DFT results

| formula | case | theory | remark | result |
|---|---|---|---|---|
| gaseous TaH2(CH3)3 | - | ωB97X-D3(BJ) | - | dipole moment 2.53 D |
| 4H-CSi | Rhᵢ, 4H polytype, charge 0, spin 1/2, about C1 symmetry, nucleus: C with 3 Si at 1.77 to 1.97 Å and 1 Rh at 1.96 Å, with the most spin | PBEsol on HSE06 geometries | - | isotropic ¹³C hyperfine coupling a 45.1 MHz; axial ¹³C hyperfine coupling b (A∥ = a + 2b) 32.0 MHz; net spin on the atom (in its Voronoi cell) 0.347 electrons |
| (CH3)2NNH2 adsorbed on Ru(0001) precovered with 0.6 cymene per nm² | 1.59 nm² cell, cymene: p-cymene | RPBE//rev-vdW-DF2 | the same calculation in rev-vdW-DF2 missed its lab check on clean surfaces | adsorption energy (negative if bound) -0.18 eV |
| zinc-blende ZnS(110), with one H2S for each top Zn, a third of them split into SH and H | recoil ejection of Zn(SH) from the surface, kick along the outward normal to the group Zn(SH) as a whole, which has 3 Zn-S bonds to the surface and whose Zn lies 2.71 Å below the highest atom, 1.22 nm² cell at 0 K, one trajectory after a recoil of 10.83 eV | r2SCAN molecular dynamics | - | largest displacement in the slab (as the Zn(SH) comes clear) 3.11 Å |
| In-Ga-Zn oxide (amorphous, 1:1:4 metal atomic ratio) | Zn atom (bonded to 4 O; 3.33 Å from the defect) at an O vacancy (charge +2; the missing O was bonded to 2 In and 2 Zn; nearest metals Zn at 2.2 Å, Zn at 2.2 Å, Ga at 2.7 Å, In at 2.8 Å and In at 2.9 Å) | DFT (r2SCAN) | such values missed their lab check; a learned potential made the glass | quadrupole coupling C_Q of ⁶⁷Zn 25.0 MHz; field-gradient asymmetry η 0.69 |
| the gas-phase dissociative ionization e⁻ + MgPhCl → MgCl⁺ + Ph + 2 e⁻ | - | r2SCAN-D4//ωB97X-D3(BJ) | not checked against measurements | thermochemical threshold energy at 0 K 10.55 eV |
| amorphous Ir48Ta12N40 | melt-quenched | DFT (PBEsol) | some light atoms bonded to each other; its elements have begun to separate, so it may depend on the cell's size; not fully relaxed; a learned potential made the glass | shortest distance from Ta to the nearest Ta 2.99 Å; shortest distance from Ta to the nearest N 1.86 Å; shortest distance from Ta to the nearest Ir 2.57 Å; shortest distance from N to the nearest N 1.11 Å; shortest distance from N to the nearest Ir 1.78 Å; shortest distance from Ir to the nearest Ir 2.47 Å |
| O dangling bond (backed by one Si) with added CH3 near the interface of SiO2 on the polar faces of 4H-SiC | 3.3 Å into the amorphous SiO2 from interface 1, the Si face, (0001), of 4H-SiC against SiO2 | TASK | one site in one model; one charge is only metastable; a lower structure may be missing; the carrier is trapped on other atoms nearby; the same calculation in HSE06 missed its lab check | transition level above valence band of 4H-SiC (+1/0) -0.14 eV |